PBE gives anatase hafnia (I41/amd) a unit-cell edge length a of 4.030 Å, a c of 10.62 Å, a crystallographic density D_x of 8.108 g/cc, a mean distance to the closest neighbouring atom of 2.078 Å and a separation of the closest pair of atoms of 2.078 Å. In experiments on HfO2 (phase not stated), the density is 10.108 g/cm³ (X-ray diffraction).
TPSS predicts that Ti substituting for Sc (site 3 of 3) in ScAlN2 (Cm) (1 in 6) has a calculated largest gap near E_F of 2.621 eV and a calculated HOMO-LUMO energy gap ΔE_HL of 0.222 eV.
PBEsol predicts that vacancy-ordered double perovskite cesium zirconium iodide has a unit-cell edge length a of 11.54 Å. Experiment gives it a = 11.613 Å (K2PtCl6 type).
PBE predicts that Ti2Co3Ga (P63/mmc) has a crystallographic density D_x of 7.373 g/cc, a mean distance to the closest neighbouring atom of 2.458 Å, a unit-cell edge length a of 4.874 Å, a c of 7.493 Å and an average bond length from Co to its 12 closest atoms of 2.597 Å.
HSE06@PBE predicts that a (100) slab of alpha-magnesium hydride (P42/mnm) (film 11.3 angstroms in thickness) has a VBM depth below vacuum of 6.83 eV.
PBE predicts that a (10-10) slab of Al5InN6 (P31m) (film 14.4 angstroms in thickness) has a VBM depth below vacuum of 6.01 eV.
PBE predicts that Ge2Hf3O16SiSn2 (Pmm2) (remark: doubtful: it includes the strain energy of another functional's geometry) has a mixing energy relative to SnGeSi2O8 and SnGeHf2O8 in the Imm2 structure of 28.91 meV atom⁻¹.
PBE predicts that a (100) slab of dicopper antimonide (Cu2Sb) (P4/nmm) (film 8.1 angstroms in thickness) has an electronic DOS in a window of about ±0.2 eV centered on the Fermi energy of 0.387 states/eV per atom.